Calculated properties

SrAuP [P2₁3] was studied in PBEsol, where its hole effective mass (harmonic mean over directions) equals 0.615 mₑ, its VRH shear modulus G equals 20.48 GPa, its VRH Young's modulus equals 55.38 GPa, its elastic tensor component C11 equals 80.95 GPa and its elastic tensor component C12 equals 53.19 GPa.